{"formula": "c-boron nitride", "observed": "zone-centre TO phonon 1054.7 cm⁻¹ (cubic, zero-pressure intercept of linear pressure fit, Raman spectroscopy)", "xc": "rev-vdW-DF2", "TO(Γ) frequency [cm⁻¹]": 1032}